Calculated properties

r2SCAN meta-GGA gives monoclinic Tl$_{3}$Mn$_{2}$CrSe$_{6}$ in C2/m a Tl 6s partial density of states at the Fermi level per eV per Tl atom of 0.083, a Tl 6p partial density of states at the Fermi level per eV per Tl atom of 0.12, a Mn 3d partial density of states at the Fermi level per eV per Mn atom of 0.37, a Cr 3d partial density of states at the Fermi level per eV per Cr atom of 0.25 and a Se 4p partial density of states at the Fermi level per eV per Se atom of 0.44.
r2SCAN meta-GGA predicts that monoclinic Y$_{4}$RuRh in C2/c has an ε″ (interband, 0.5 eV) of 69, an ε″ (interband, 0.75 eV) of 39, an ε″ (interband, 1 eV) of 32, an ε″ (interband, 1.25 eV) of 26, an ε″ (interband, 1.5 eV) of 21 and an ε″ (interband, 2 eV) of 17.